Calculated properties

| crystal | symmetry | system | theory | remark | result |
|---|---|---|---|---|---|
| SnAuYSe3 | Pnma | 119Sn Mössbauer resonance | r2SCAN+rVV10 | - | chemical isomer shift of tin relative to SnO2 or CaSnO3 3.18 mm/s; electric quadrupole splitting at the tin nucleus -1.09 mm/s; Sn-site V_zz 12.3 ×10²¹ V/m²; Sn-site field-gradient asymmetry parameter 0.63 |
| CoNiSe4 | C2/m | - | r2SCAN+rVV10 | - | stiffness coefficient c11 66.9 GPa; stiffness coefficient c12 49.3 GPa; stiffness coefficient c13 48.7 GPa; stiffness coefficient c22 157 GPa; stiffness coefficient c23 59.1 GPa; stiffness coefficient c33 119 GPa |
| Zr2MnIr3 | R-3m | - | r2SCAN | metallic, and in good metals electrons carry most of the heat | Pugh's ductility index (B/G) 2.06; longitudinal speed of sound 5.15 km/s; shear wave velocity 2.80 km/s; average sound velocity 3.12 km/s; Debye temperature θ_D 365 K; lower limit of lattice thermal conductivity 0.92 W m-1 K-1 |
| Hf2TiCo2Si3 | Cmcm | - | r2SCAN | - | Fermi-level density of states 0.57 per eV per atom |
| RuCuAgO4 | Imma | - | r2SCAN | - | net magnetization 0.28 T; spin polarization ratio at the Fermi level -57 % |
| Y2Ge | P-62m | - | r2SCAN | - | stiffness coefficient c11 128 GPa; stiffness coefficient c12 38.2 GPa; stiffness coefficient c13 45.9 GPa; stiffness coefficient c33 103 GPa; stiffness coefficient c44 50.6 GPa |
| Rh7Ni2Sr3 | R-3m | - | r2SCAN | - | Ni–Rh nearest-neighbor distance 2.50 angstrom; nearest-neighbour Rh–Rh distance 2.67 angstrom; Sr–Ni nearest-neighbor distance 3.10 angstrom; Sr–Rh nearest-neighbor distance 3.12 angstrom |
| IrTeSe4 | C2/m | 193Ir Mössbauer spectrum | r2SCAN+rVV10 | - | Ir Mössbauer shift δ (w.r.t. Ir metal) -0.84 mm/s |
| CuRb2CsO2 | I4/mmm | - | r2SCAN with spin–orbit coupling | - | energy separation of the spin-split valence bands 0.00 meV; valence-band spin-splitting constant 0.00 eV Å; magnitude of the conduction-band spin splitting 0.00 meV; coefficient α of the linear-in-k spin splitting in the conduction band 0.00 eV Å |
| Rb2KAcCl6 | P21/c | - | r2SCAN+rVV10 | - | calculated direct band gap with SOC 5.96 eV |
| In4Mg3Y2 | Cmce | - | r2SCAN | - | number of electrons in occupied 4d states per Y atom 2.2; centre of gravity of the occupied Y 4d states with respect to the Fermi energy -1.54 eV; number of electrons in occupied 5s states per In atom 1.3; centre of gravity of the occupied In 5s states with respect to the Fermi energy -5.68 eV; number of electrons in occupied 5p states per In atom 2.8; centre of gravity of the occupied In 5p states with respect to the Fermi energy -2.39 eV |
| DyKSiS4 | P21 | - | r2SCAN | - | hole effective mass along [010] 0.94 mₑ; effective mass of holes in a direction inclined at 8° to [10−1] 2.8 mₑ; effective mass of holes in a direction inclined at 9° to [101] 9.6 mₑ |